Nb_Bi in trirutile-type MgBi2O6 (1 in 8) was studied in hybrid DFT (HSE06), where its calculated largest energy gap near the Fermi level equals 1.386 eV and its calculated highest occupied to lowest unoccupied eigenvalue gap equals 1.386 eV. Experiment gives MgBi2O6 (P42/mnm) a band gap of 1.8 eV (approximate, n-type conducting).

A neutral Sr interstitial in SrPb2F6 (Immm) (36-atom cell) was studied in hybrid DFT (HSE06), where its calculated largest energy gap near the Fermi level equals 3.081 eV and its calculated highest occupied to lowest unoccupied eigenvalue gap equals 2.038 eV.

O_i^× in HfSn2S3Se3 (R3) (36-atom cell) was studied in DFT (LDA), where its calculated largest energy gap near the Fermi level equals 0.337 eV and its calculated highest occupied to lowest unoccupied eigenvalue gap equals 0.337 eV.

Within hybrid DFT (HSE06), Hg2Zn3S3Se2 (R3m) is found to have a calculated largest energy gap near the Fermi level of 0.881 eV and a calculated highest occupied to lowest unoccupied eigenvalue gap of 0.881 eV.

Within DFT (r2SCAN), a neutral Mg vacancy in MgZn2S3 (I-4m2) (30-atom cell) is found to have a calculated largest energy gap near the Fermi level of 2.773 eV and a calculated highest occupied to lowest unoccupied eigenvalue gap of 0.000 eV.

Within HSE06+D3(BJ), S_Cl in ReCl2Br2 (Immm) (1 in 12) is found to have a calculated largest energy gap near the Fermi level of 0.944 eV, a calculated highest occupied to lowest unoccupied eigenvalue gap of 0.944 eV, a net μ_spin per cell of 1 μ_B and a largest local spin magnetic moment μ_spin of 1.379 μ_B.

V_Se^× (site 5 of 5) in W2Mo3S5Se5 (Cm) (30-atom cell) was studied in r²SCAN+D3(BJ), where its calculated largest energy gap near the Fermi level equals 0.540 eV and its calculated highest occupied to lowest unoccupied eigenvalue gap equals 0.540 eV.

Hf2Zr2S3Se5 (P1) was studied in HSE06+D3(BJ), where its calculated largest energy gap near the Fermi level equals 0.990 eV and its calculated highest occupied to lowest unoccupied eigenvalue gap equals 0.990 eV.

Within hybrid DFT (HSE06), chalcopyrite AgGaS2 (I-42d) is found to have a calculated largest energy gap near the Fermi level of 2.279 eV and a calculated highest occupied to lowest unoccupied eigenvalue gap of 2.279 eV. Experiment gives it a band gap of 2.7 eV.

Within mTASK, thortveitite-type indium disilicate is found to have a calculated largest energy gap near the Fermi level of 5.049 eV and a calculated highest occupied to lowest unoccupied eigenvalue gap of 5.049 eV.

P substituting for S (next to 4 Cd) in Cd4HgS2Se3 (P1) (1 in 6) was studied in DFT (r2SCAN), where its calculated largest energy gap near the Fermi level equals 0.685 eV and its calculated highest occupied to lowest unoccupied eigenvalue gap equals 0.000 eV.

titanite-type CaGe2O5 (C2/c) was studied in hybrid DFT (HSE06), where its calculated largest energy gap near the Fermi level equals 4.608 eV and its calculated highest occupied to lowest unoccupied eigenvalue gap equals 4.608 eV.

Al_Sn (next to 3 S and 3 Te) in Pb4Sn3S2Te5 (P1) (1 in 6) was studied in BLYP, where its calculated largest energy gap near the Fermi level equals 0.324 eV and its calculated highest occupied to lowest unoccupied eigenvalue gap equals 0.000 eV.

BeZn3S4 (P-43m) was studied in B1WC, where its calculated largest energy gap near the Fermi level equals 3.859 eV and its calculated highest occupied to lowest unoccupied eigenvalue gap equals 3.859 eV.

Ga_Cd (site 3 of 6) in Cd3SSe2 (P3m1) (1 in 18) was studied in optB86b-vdW, where its calculated largest energy gap near the Fermi level equals 0.226 eV and its calculated highest occupied to lowest unoccupied eigenvalue gap equals 0.000 eV.

A neutral Sb-on-As antisite (site 4 of 5) in Ga2Al6As5Sb3 (Cm) (48-atom cell) was studied in r²SCANh, where its calculated largest energy gap near the Fermi level equals 0.913 eV and its calculated highest occupied to lowest unoccupied eigenvalue gap equals 0.913 eV.

Within hybrid DFT (HSE06), v_Cu^× in Li2Cu2TeO6 (C2/m) (33-atom cell) (remark: doubtful) is found to have a calculated largest energy gap near the Fermi level of 1.270 eV.

Within hybrid DFT (HSE06), Ni_Si in BaSi2 (barium disilicide) (P4332) (1 in 16) is found to have a calculated largest energy gap near the Fermi level of 0.239 eV. When undoped BaSi2 (phase not stated) is measured, the band gap is 1.3 eV (indirect, approximate).

Sn substituting for Al in Al2B5N7 (C2) (1 in 6) was studied in r²SCAN+rVV10, where its calculated largest energy gap near the Fermi level equals 4.057 eV and its calculated highest occupied to lowest unoccupied eigenvalue gap equals 0.000 eV.

Se_Ti in anatase titanium dioxide (1 in 10) was studied in hybrid DFT (HSE06), where its calculated largest energy gap near the Fermi level equals 3.283 eV and its calculated highest occupied to lowest unoccupied eigenvalue gap equals 3.283 eV. When undoped TiO2 (anatase, I41/amd) is measured, the band gap is 3.2 eV.

Within DFT (r2SCAN), a neutral Y interstitial in Y6RuI10 (P-1) (34-atom cell) is found to have a calculated largest energy gap near the Fermi level of 0.333 eV and a calculated highest occupied to lowest unoccupied eigenvalue gap of 0.000 eV.

Within HISS, In7GaP4As4 (R3m) is found to have a calculated largest energy gap near the Fermi level of 0.920 eV and a calculated highest occupied to lowest unoccupied eigenvalue gap of 0.920 eV.

Within DFT (LDA), Al substituting for In (site 1 of 3) in Sc5In3N8 (R3m) (1 in 9) is found to have a calculated largest energy gap near the Fermi level of 0.643 eV and a calculated highest occupied to lowest unoccupied eigenvalue gap of 0.643 eV.

Within hybrid DFT (HSE06), Bi substituting for Cd (site 1 of 3) in Cd2ZnTe3 (C2) (12.5% Bi) is found to have a calculated largest energy gap near the Fermi level of 1.157 eV and a calculated highest occupied to lowest unoccupied eigenvalue gap of 0.000 eV.